Calculated properties

Within HSE, Al on Y's site next to Si on Y's site in cubic Y2O3 (Ia-3) (charge 0, spin 1/2, on the Y site with 6 O at a mean 2.28 Å and the Y site with 6 O at a mean 2.28 Å, about C1 symmetry, nucleus: Y with 6 O at 2.20 to 2.72 Å, with the most spin) (remark: hardly checked against measurements for such a metal; this charge is never the stable one; the orbital term is left out, and may be large; the isotropic part lacks core polarization) is found to have a ⁸⁹Y Fermi contact coupling a_iso of -85.7 MHz and an anisotropic ⁸⁹Y hyperfine parameter b (A∥ = a + 2b) of -4.57 MHz.